Simulation summary

Formula & Space group & Method & Remark & Highest-frequency Γ mode without LO–TO splitting [cm⁻¹] \\
\hline
SnRuSr$_{2}$O$_{6}$ & I4/m & MACE-MPA-0 (machine-learned potential) & not the ground state; without LO-TO splitting & 681 \\
Heusler InCo$_{2}$Fe & - & PET-OMat-S (machine-learned potential) & without LO-TO splitting & 231 \\
GaInGe & P6$_{3}$/mmc & PET-OMat-S (machine-learned potential) & doubtful: it relaxed to a cell whose proportions differ from the given one's by over 8%; without LO-TO splitting & 244 \\
Al$_{8}$Cu$_{2}$PtRh & C222 & MACE-MPA-0 (machine-learned potential) & without LO-TO splitting & 334 \\